[DFT-r2SCAN] Y2AgMg (space group Fm-3m): crystal density = 5.017 g/cm³, mean NN distance = 3.218 Å, unit-cell parameter a = 7.431 Å, mean nearest-neighbour (NN) distance of silver for a coordination number of 8 = 3.218 Å
[DFT-HSE06] Fe4Ti2SiGe (space group P4/nmm), superlattice with 2/2 periodicity: crystal density = 7.659 g/cm³, mean NN distance = 2.448 Å, unit-cell parameter a = 4.006 Å, unit-cell parameter c = 11.34 Å, mean nearest-neighbour (NN) distance of germanium for a coordination number of 8 = 2.467 Å, mean nearest-neighbour (NN) distance of silicon for a coordination number of 8 = 2.442 Å
[DFT-r2SCAN] YZn2AlGa (space group P4/nmm), superlattice with 1/1 periodicity: crystal density = 5.838 g/cm³, mean NN distance = 2.594 Å, unit-cell parameter a = 4.082 Å, unit-cell parameter c = 10.80 Å, mean nearest-neighbour (NN) distance of gallium for a coordination number of 4 = 2.488 Å, mean nearest-neighbour (NN) distance of aluminum for a coordination number of 4 = 2.551 Å
[DFT-r2SCAN] Hf8VMo (space group P21/m), superlattice with 2/2 periodicity: crystal density = 12.54 g/cm³, mean NN distance = 2.783 Å, unit-cell parameter a = 3.131 Å, unit-cell parameter b = 4.835 Å, unit-cell parameter c = 27.56 Å, angle β between the conventional lattice vectors a and c = 90.03 degrees
[DFT-r2SCAN] V10PtRh (space group Pmmm), 1 + 1 superlattice: crystal density = 8.409 g/cm³, mean NN distance = 2.557 Å, unit-cell parameter a = 4.200 Å, unit-cell parameter b = 4.216 Å, unit-cell parameter c = 9.004 Å, mean nearest-neighbour (NN) distance of rhodium for a coordination number of 8 = 2.592 Å
[DFT-r2SCAN] K2Ga2O2TeS (space group Pmm2), superlattice with 2/2 periodicity: crystal density = 3.689 g/cm³, mean NN distance = 2.235 Å, unit-cell parameter a = 3.349 Å, unit-cell parameter b = 3.995 Å, unit-cell parameter c = 27.55 Å, mean nearest-neighbour (NN) distance of tellurium for a coordination number of 2 = 2.647 Å
[DFT-r2SCAN] RuSi2 (space group P4/mmm): crystal density = 6.088 g/cm³, mean NN distance = 2.377 Å, unit-cell parameter a = 2.863 Å, unit-cell parameter c = 5.233 Å, mean nearest-neighbour (NN) distance of ruthenium for a coordination number of 8 = 2.495 Å
[DFT-r2SCAN] Sr2AlInSn3 (space group C2/m), superlattice with 2/2 periodicity: crystal density = 5.492 g/cm³, mean NN distance = 3.097 Å, unit-cell parameter a = 12.07 Å, unit-cell parameter b = 4.562 Å, unit-cell parameter c = 15.54 Å, angle β between the conventional lattice vectors a and c = 107.8 degrees
[DFT-r2SCAN] Ti6AgAu (space group Pm-3), 1 + 1 superlattice: crystal density = 7.401 g/cm³, mean NN distance = 2.615 Å, unit-cell parameter a = 5.102 Å, mean nearest-neighbour (NN) distance of gold for a coordination number of 12 = 2.849 Å, mean nearest-neighbour (NN) distance of silver for a coordination number of 12 = 2.856 Å
[DFT-r2SCAN] WB4 (space group Immm): crystal density = 8.821 g/cm³, mean NN distance = 1.872 Å, unit-cell parameter a = 2.976 Å, unit-cell parameter b = 4.973 Å, unit-cell parameter c = 5.776 Å, mean nearest-neighbour (NN) distance of tungsten for a coordination number of 12 = 2.283 Å [measured: WB4 (P63/mmc): density 10.158 g/cm³]
[DFT-PBEsol] MnCoRu4Sb2 (space group P4/mmm), superlattice with 1/1 periodicity: crystal density = 10.94 g/cm³, mean NN distance = 2.654 Å, unit-cell parameter a = 4.286 Å, unit-cell parameter c = 6.296 Å, mean nearest-neighbour (NN) distance of manganese for a coordination number of 8 = 2.669 Å, mean nearest-neighbour (NN) distance of cobalt for a coordination number of 8 = 2.649 Å
[DFT-r2SCAN] NbMoCN (space group P-3m1), superlattice with 2/2 periodicity: crystal density = 8.286 g/cm³, mean NN distance = 2.211 Å, unit-cell parameter a = 2.947 Å, unit-cell parameter c = 11.45 Å, mean nearest-neighbour (NN) distance of nitrogen for a coordination number of 6 = 2.221 Å, mean nearest-neighbour (NN) distance of carbon for a coordination number of 6 = 2.226 Å